Task: estimate the optB88-vdW//rev-vdW-DF2 result for the reaction Co(Cp)* → Co* + (Cp)* on Co/Si-terminated CoSi2(110) (remark: this method puts whole depositions too far uphill).
Answer: reaction energy for separately adsorbed reactants and products -0.53 eV

Q: What does rev-vdW-DF2 give for SiHOH* → OH* + SiH* on Si-terminated tetragonal WSi2(112) (remark: not checked against measurements)?
A: The reaction energy for separately adsorbed reactants and products is -0.30 eV.

Q: What does rev-vdW-DF2 give for the elementary step CH2OH* + * → CH2* + OH* on Rh(111) (remark: not checked against measurements)?
A: The reaction energy for separately adsorbed reactants and products is -0.26 eV.

Task: estimate the RPBE//rev-vdW-DF2 result for CH3OH(ads) → CH3O(ads) + H(ads) on the Ru(0001) surface (remark: not checked against measurements).
Answer: reaction energy for separately adsorbed reactants and products -0.46 eV

Q: What does optB88-vdW//rev-vdW-DF2 give for the dissociation of adsorbed cyclo[CH(SiH3)CHCHCHCH] into adsorbed Cp and SiH3 on the Ni-terminated (100) surface of δ-Ni2Si (lattice parameters b < a < c) (remark: not checked against measurements)?
A: The reaction energy for separately adsorbed reactants and products is -0.18 eV.

Q: What does ωB97M-V//r2SCAN+rVV10 give for the reaction Hf(NMe2)4 → HfC8H24N4(H)* (in which the surface's O-H bond parts, with what it took from the surface in brackets; Hf(NMe2)4 = tetrakis(dimethylamido)hafnium) on OH-terminated amorphous HfO2 (6.7 OH nm⁻²) (lateral cell area: 1.19 nm²) (remark: not checked against measurements; one patch of a glass that a learned potential made)?
A: The energy of the adsorbed products relative to the separated reactants is -3.25 eV.

Task: estimate the optB88-vdW//rev-vdW-DF2 result for the elementary step cyclo[C(CH2CH3)CH2CH2CH2CH2]* → cyclo[C(CH2CH3)CH2CH2CH2CH]* + H* on the Ir(111) surface (remark: not checked against measurements).
Answer: reaction energy for separately adsorbed reactants and products -0.44 eV

Task: estimate the rev-vdW-DF2//r2SCAN+rVV10 result for the etch step Cl2(g) → 2 Cl (each on 3 Mo) (Cl2 breaking its Cl-Cl bond) on Mo(110) at zero adsorbate coverage (lateral cell area of 1.12 nm²) (remark: not checked against measurements).
Answer: reaction energy from the separated reactants to the product -6.06 eV

Q: What does rev-vdW-DF2 give for the reaction cod* → cyclo[CH2CH2CHCHCH2CHCHCH]* + H* on Si-terminated PtSi(011) (axes b < a < c) (cod: 1,5-cyclooctadiene) (remark: not checked against measurements; the surface itself rearranges)?
A: The reaction energy for separately adsorbed reactants and products is -0.43 eV.

Task: estimate the optB88-vdW//rev-vdW-DF2 result for the bond-breaking step that turns adsorbed Ti(NH)Cl2 into adsorbed Ti(NH)Cl plus chlorine adatom on N/Ti-terminated TiN(100) (remark: this method puts whole depositions too far uphill).
Answer: reaction energy for separately adsorbed reactants and products 0.88 eV

Q: What does optB88-vdW//r2SCAN+rVV10 give for the reaction BuSH → SBu* + H* (by S-H scission, opening one of the surface's Si-O bonds; BuSH = butanethiol) on dehydrated surface of amorphous SiO2 bearing strained, exposed Si centers and 1.4 free OH groups per square nanometer (lateral cell area: 1.45 nm²) (remark: not checked against measurements; one patch of a glass that a learned potential made; the slab has a lower form)?
A: The energy of the adsorbed products relative to the separated reactants is -2.08 eV.

Q: What does r2SCAN+rVV10//rev-vdW-DF2 give for the reaction SiHCl* → SiH* + Cl* on Si-terminated NiSi2(111) (remark: not checked against measurements)?
A: The reaction energy for separately adsorbed reactants and products is -0.34 eV.

Q: What does RPBE//r2SCAN+rVV10 give for the reaction SiH2CH3* → SiH* + CH4(g) (elimination from an adsorbed fragment; the group's CH3 leaves with one of its own H atoms) at two bonded surface atoms (Si-SiH2CH3 and Si-H) on otherwise H-terminated Si(110) (1.25 nm² slab cell) (remark: not checked against measurements)?
A: The energy of reaction to the separated products is 1.48 eV, the energy of reaction to the adsorbed products (desorption not included) is 1.56 eV and the E_des (product) is -0.08 eV.

Q: What does optB88-vdW//rev-vdW-DF2 give for the reaction Si2* → 2 Si* on Al-terminated θ-CuAl2(001) (remark: not checked against measurements)?
A: The reaction energy for separately adsorbed reactants and products is -0.64 eV.

Task: estimate the PBE0-D3(BJ) on r2SCAN+rVV10 geometries result for the reaction As-As + H2O → As-OH + H-As of one molecule with one As-As bond in amorphous As2Se3 network (at one 2.57 Å bond picked as typical, with the attacked As bonded to 2 Se and 1 As, and the leaving As to 2 Se and 1 As at angles of 96° and 97° to the bond) (remark: the same calculation in r2SCAN+rVV10 missed its lab check on reaction energies; a learned potential made the glass).
Answer: reaction energy relative to the gas-phase molecule and the pristine glass (negative = exothermic) 0.81 eV

Q: What does rev-vdW-DF2 give for dissociation of adsorbed SiBr3I into SiBr3* and I* on Si-terminated TaSi2(10-12) (remark: not checked against measurements; the surface itself rearranges)?
A: The reaction energy for separately adsorbed reactants and products is -1.61 eV.

Task: estimate the rev-vdW-DF2 result for the reaction Ni(tmeda)Cl2* + BH2* → Ni(tmeda)Cl* + BH2Cl* on Ni(111) (tmeda: tetramethylethylenediamine) (remark: this method puts whole depositions too far uphill).
Answer: reaction energy for separately adsorbed reactants and products -0.78 eV

Q: What does r2SCAN+rVV10//rev-vdW-DF2 give for the reaction CoCp(CO)* → Co(Cp)* + CO* on Co(0001) (remark: this method puts whole depositions too far uphill)?
A: The reaction energy for separately adsorbed reactants and products is 0.20 eV.

Task: estimate the optB88-vdW//r2SCAN+rVV10 result for the reaction OH* + BuSH → SBu* + H2O (BuSH = butanethiol) on β-Si3N4(0001) with 6.0 OH and 6.0 NH per nm² (1.50 nm² cell) (remark: not checked against measurements; the slab has a lower form).
Answer: energy of the adsorbed products relative to the separated reactants 0.18 eV, overall energy change of reaction from isolated reactants to isolated products 0.66 eV, reaction energy from the separated reactants to the separated products, with the surface annealed 0.26 eV and byproduct desorption energy, E_des 0.48 eV

Task: estimate the r2SCAN+rVV10 result for the reaction Si-O + HF → Si-F + H-O of one molecule with one Si-O bond in amorphous Si4O5N2 network (for one representative 1.59 Å Si–O bond, attacked Si coordinated by 4 O, leaving O by 2 Si, Si–O–Si angle 128°) (remark: this method missed its lab check on reaction energies; a learned potential made the glass; the attacked bond doesn't fully break).
Answer: reaction energy relative to the gas-phase molecule and the pristine glass (negative = exothermic) 0.60 eV

Q: What does r2SCAN on r2SCAN+rVV10 geometries give for the reaction Ta-N + HF → Ta-F + H-N of one molecule with one Ta-N bond in amorphous Ta3N5 network (attack at the Ta of one TaN7 unit, on a typical 2.16 Å bond whose leaving N is shared by 4 Ta at 101°, 102° and 138° to it) (remark: the same calculation in r2SCAN+rVV10 missed its lab check on reaction energies; a learned potential made the glass; other bonds change too; the search is unsure in glasses with a metal; the molecule falls apart with no barrier; the search may have missed a lower form)?
A: The reaction energy relative to the gas-phase molecule and the pristine glass (negative = exothermic) is 0.66 eV.

Task: estimate the r2SCAN+rVV10//rev-vdW-DF2 result for the reaction TiCpCl2* → TiCl2* + (Cp)* on Si-terminated C49-TiSi2(021) (axes a < c < b) (remark: this method puts whole depositions too far uphill; the surface itself rearranges).
Answer: reaction energy for separately adsorbed reactants and products 1.34 eV

Q: What does RPBE//rev-vdW-DF2 give for the reaction NbHCp2* → NbH(Cp)* + (Cp)* on Si-terminated NbSi2(10-12) (remark: this method puts whole depositions too far uphill)?
A: The reaction energy for separately adsorbed reactants and products is -1.09 eV.

Task: estimate the RPBE//rev-vdW-DF2 result for the elementary step *Ni(tmeda)Cl2 + *Al(CH3)2 → *Ni(tmeda)Cl + *Al(CH3)2Cl on NiAl(110) (Al/Ni-terminated) (tmeda: tetramethylethylenediamine) (remark: this method puts whole depositions too far uphill).
Answer: reaction energy for separately adsorbed reactants and products -0.81 eV

Task: estimate the r2SCAN+rVV10//rev-vdW-DF2 result for dissociation of adsorbed CH3OH into CH2OH* and H* on Al-terminated RuAl(100) (remark: not checked against measurements).
Answer: reaction energy for separately adsorbed reactants and products 0.15 eV

Task: estimate the r2SCAN+rVV10//rev-vdW-DF2 result for the dissociation of adsorbed CH2OH to adsorbed CHOH and H on Sc/Si-terminated ScSi(010) (unit cell with c < a < b) (remark: not checked against measurements).
Answer: reaction energy for separately adsorbed reactants and products 0.76 eV

Task: estimate the r2SCAN+rVV10//rev-vdW-DF2 result for the reaction Ni(dmap)2* → Ni(CH3N(CH3)CH2C(CH3)O)(dmap)* + H* on Ni/Si-terminated NiSi(111) (dmap: 1-dimethylamino-2-propoxide) (remark: this method puts whole depositions too far uphill).
Answer: reaction energy for separately adsorbed reactants and products -1.72 eV

Q: What does RPBE//rev-vdW-DF2 give for the reaction CH3CHC* → CH2CHC* + H* on Al-terminated Al3Ta(110) (remark: not checked against measurements)?
A: The reaction energy for separately adsorbed reactants and products is 0.81 eV.

Task: estimate the rev-vdW-DF2 on r2SCAN+rVV10 geometries result for the reaction Ti-O + H2O → Ti-OH + H-O of one molecule with one Ti-O bond in amorphous SrTiO3 network (averaged over 3 representative bonds) (remark: the same calculation in r2SCAN+rVV10 missed its lab check on reaction energies; a learned potential made the glass; the search is unsure in glasses with a metal; at some sites the attacked bond doesn't fully break).
Answer: reaction energy relative to the gas-phase molecule and the pristine glass (negative = exothermic) -0.03 eV

Q: What does optB88-vdW//r2SCAN+rVV10 give for the reaction [CH3O3S]* + Hf(NMe2)4 → NMe2* + [CH3O3S]Hf(NMe2)3* (Hf(NMe2)4 = tetrakis(dimethylamido)hafnium) at a full inhibitor layer of methanesulfonic acid (bound by MeSO3H → CH3SO3* + ½ H2; 6.1 per nm²), less one molecule per cell, on bare (110) face of tungsten (lateral cell area: 1.48 nm²) (remark: not checked against measurements)?
A: The energy of the adsorbed products relative to the separated reactants is 0.56 eV.

Q: What does optB88-vdW//r2SCAN+rVV10 give for the reaction OH* + MeSH → SMe* + H2O (MeSH = methanethiol) on OH-terminated amorphous Al2O3 (7.2 OH nm⁻²) (lateral cell area: 1.11 nm²) (remark: not checked against measurements; one patch of a glass that a learned potential made; the gaseous product is hardly bound there; the product isn't quite the equation's; the slab has a lower form)?
A: The energy of the adsorbed products relative to the separated reactants is 0.35 eV.

Q: What does HSE06-D3(BJ)//r2SCAN+rVV10 give for the reaction SiH2(g) → SiH2* (addition to dangling bonds; one Si atom bonds to the bare site) at a bare Si atom on otherwise H-covered 4H-SiC(0001) (a neighbouring Si bears H, 0.98 nm² cell) (remark: not checked against measurements; a structure isn't fully relaxed)?
A: The reaction energy relative to the separated reactants is -2.98 eV.